Calculated properties

O₄TiW (space group I-4m2) by GGA-PBE → cell parameter a 3.936 Å, c-axis length 8.717 Å, mass density 7.272 g cm⁻³, average nearest-neighbor distance 1.970 Å, minimum distance between any two atoms 1.969 Å
HfPtS₂Te₂ (space group Pm) by GGA-PBEsol → average DOS within approximately ±0.2 eV of the Fermi level 0.185 states/eV per atom
As₂GaIn₃Sb₂ (space group Cm) by GGA-PBEsol → average volume per atom 29.7 Å3/atom
Br₃Cl₃Cs₂Sn₂ (space group Amm2) by PW91 → average electron effective mass 0.17 mₑ